Computed values

When the (001) surface plane of InSnZr in Cmcm (slab thickness = 8.3 Å) is calculated with MACE-MPA-0 (machine-learned potential), the surface energy is 0.98 J/m².